First-principles data

Ordered Cr-for-Cu substitution (1 per 16 Cu sites) in copper [Fm-3m, #225] (Cu15Cr, neutral, Im-3m symmetry) was studied in RPBE, where its average cell edge a reduced to the host unit cell equals 3.694 angstrom. Ordered Be-for-Ru substitution (1 per 16 Ru sites) in ruthenium metal [P6_3/mmc, #194] (modeled as electrically neutral Ru15Be in a P-6m2 cell) was studied in PBEsol, where its average cell edge a reduced to the host unit cell equals 2.682 angstrom and its c_avg (host-cell basis) equals 4.222 angstrom.